| compound | symmetry | system | functional | remark | result |
|---|---|---|---|---|---|
| Cu4SiP8 | I41/a | (231) face | r2SCAN+rVV10 | - | surface energy σ 1.06 J/m² |
| BaNi4O8 | R-3m | (0001) surface | r2SCAN+U | - | cation-site NH3 adsorption energy -1.01 eV |
| ZnBa3O4 | Pnma | - | the study of doping limits (r2SCAN, against HSE06's band edges) | - | p-type Fermi level limit above E_v 0.65 eV; depth of the n-type pinning level below the bottom of the conduction band 1.83 eV |
| YPd8Au2 | C2/m | (51-1) surface | r2SCAN meta-GGA | - | E_vac − E_F 4.74 eV |
| AlZn2AgTe4 | I-42m | - | DD-RSH-CAM with spin-orbit coupling | - | theoretical energy band gap 2.25 eV |
| NbSe2Br2 | P-1 | - | HSE06 hybrid DFT | - | theoretical E_g^dir 1.92 eV |
| LaCO | C2/m | - | r2SCAN meta-GGA | - | D_calc 5.34 g/cm^3; signed distance to the hull of all other phases (positive above) 34 meV per atom; E_coh 6.92 eV atom⁻¹ |
| Al2ZnGeN4 | I-42m | - | HSE06 hybrid DFT | - | theoretical E_g^dir 4.23 eV; theoretical band gap including spin-orbit coupling 4.22 eV |
| V5Al2C3 | R-3m | (10-11) surface | r2SCAN meta-GGA | - | surface energy σ 2.49 J/m² |
| cubic perovskite TaSrO3 | - | Se interstitial (Se_i) | r2SCAN meta-GGA | - | E_b of one added Se atom -1.22 eV; excess volume of the cell with one added Se atom over the pristine cell 6.7 Å³; change in total magnetization of the cell upon insertion of one Se atom 0.00 μB |
| Ga3ZnZr3 | Cmcm | - | r2SCAN meta-GGA | - | incompressibility 120 GPa |
| Ga3Co2Ho | Cmcm | - | r2SCAN meta-GGA | - | D_calc 8.83 g/cm^3; signed distance to the hull of all other phases (positive above) 47 meV per atom; Fermi-level density of states 0.49 per eV per atom |
| HfGd2B4 | C2/m | (001) face | RPBE | - | hydrogen adsorption energy calculated with the RPBE functional -0.63 eV; NH2 adsorption energy (RPBE) -0.97 eV; DFT-RPBE adsorption energy of atomic hydrogen minus that of NH2 0.35 eV |
| spinel Rh2MnO4 | - | - | r2SCAN+U+rVV10 | - | incompressibility 195 GPa |
| Pt3La2Si | R-3m | (0001) face | r2SCAN meta-GGA | - | surface energy σ 1.05 J/m² |
| Hg3Y5 | P63/mcm | - | r2SCAN+rVV10 | the magnetic order is undecided | net magnetic moment μ 0.11 Bohr magnetons per atom |
| Nb2Ba2O7 | Cmc21 | - | r2SCAN meta-GGA | - | self-trapped hole (STH) level above E_v 2.09 eV; stabilisation energy of the self-trapped hole relative to the delocalised hole 0.54 eV |
| InBa | Cmcm | (110) face | r2SCAN meta-GGA | - | surface energy σ 0.56 J/m² |
| Zn12Pd19Sr16B | P-6m2 | spin-unpolarized | r2SCAN meta-GGA | - | average volume per atom 23.6 Å3/atom |
| CoB | Pnma | face: (1 0 1), rich: B | r2SCAN meta-GGA | - | (101) surface energy γ for the lowest-energy termination at the boron-rich limit 2.46 J/m²; work function of the energetically preferred (101) termination in the boron-rich limit 5.08 eV |
| Bi4SeS5 | C2/m | - | r2SCAN+rVV10, harmonic | - | min ω_opt(Γ) (r2SCAN, < 0 if imaginary) 15 cm-1; frequency of the top phonon branch at Γ at the r2SCAN level, ignoring LO-TO splitting 281 cm-1; r2SCAN frequency of the softest cell-doubling mode (imaginary shown as negative) -9 cm-1; highest phonon frequency calculated with r2SCAN 293 cm-1 |
| Be3ZnTe4 | I-42m | - | r2SCAN+rVV10 | - | D_calc 5.25 g/cm^3; signed distance to the hull of all other phases (positive above) 9 meV per atom; E_coh 3.38 eV atom⁻¹ |
| Cu2BeSiTe4 | I-4 | - | r2SCAN meta-GGA | - | formation enthalpy -0.21 eV atom⁻¹ |
| Bi2GeTe4 | R-3m | (0001) face | RPBE | - | hydrogen adsorption energy calculated with the RPBE functional 1.34 eV |